Calculated properties

[r2SCAN+rVV10] shorted MIM structure with ruthenium-terminated RuAl(001) plates and a (001)-oriented P4mm KNbO3 insulator, 16 cation planes thick, ending in NbO2 below and KO above, CsCl-type RuAl strained to fit the film, abrupt single-domain model, polarized away from the top interface, planes counted from the interface that the polarization points away from (remark: not checked against measurements; the electrode is strained by up to 5.8%): mean cation Bader charge in cation plane 7 = 0.83 e, mean cation Bader charge in cation plane 8 = 2.85 e, mean cation Bader charge in cation plane 9 = 0.83 e, mean cation Bader charge in cation plane 10 = 2.85 e, mean cation Bader charge in cation plane 11 = 0.83 e, mean cation Bader charge in cation plane 12 = 2.85 e